## SrPd12 (Immm), neutral vacant Pd site (site 1 of 3), Pd-rich case, periodic cell with 26 atoms
PET-OMAD-S (machine-learned potential) results
formation energy: 1.37 eV

## MoPd2 (I4/mmm), Cu-on-Pd substitution, site fraction 1/18
HSE06 results
substitution energy: 0.50 eV

## Co3Cu (R-3m)
HSE06 results
density of states within about 0.2 eV of the Fermi level: 0.323 states/eV per atom
spin polarisation near the Fermi level: -36.41 %
largest spin moment on one atom: 2.067 μB

## CrMnO2F2 (Cmmm)
HSE06 results
remark: doubtful
calculated band gap: 1.48 eV

## Pd3Cu (Pm-3m)
PET-OMAD-S (machine-learned potential) results
longitudinal speed of sound in a polycrystal: 4.608 km/s
transverse speed of sound in a polycrystal: 2.049 km/s
elastic Debye temperature: 286.9 K

## ZnV2O6 (110) (Amm2), 3.7 Å thin film
PBEsol results
mean distance to the nearest neighbour: 1.694 Å
distance between the film's outermost nuclei: 2.349 Å
shortest distance between two atoms: 1.588 Å

## Sc3Ag4Ge2 (P31m), neutral vacant Ag site (12-fold site), 27-atom supercell
PBEsol results
density of states within about 0.4 eV of the Fermi level: 0.529 states/eV per atom

## Mo3C2Si (P63/mmc), Nb substituting for Mo (6-fold site), 1 in 24
HSE06 results
remark: doubtful: the cells may differ in a second way, such as a distortion that only some of them made, so their differences needn't come from the stated change
density of states within about 0.4 eV of the Fermi level: 0.477 states/eV per atom

## LiScAuAl (F-43m), Lu-on-Sc substitution, site fraction 1/8
PET-OMat-S (machine-learned potential) results
substitution energy: 0.13 eV

## BaCF (010) (C2/m), 6.5 Å thin film
HSE06 results
mean distance to the nearest neighbour: 2.120 Å
distance between the film's outermost nuclei: 4.255 Å
shortest distance between two atoms: 1.247 Å

## MgAg2GeS4 (100) (I-4), 8.5 Å thin film
HISS results
calculated smallest direct gap: 3.056 eV

## Na2AgPO4 (I-42m)
r2SCAN results
volume: 13.5 Å³/atom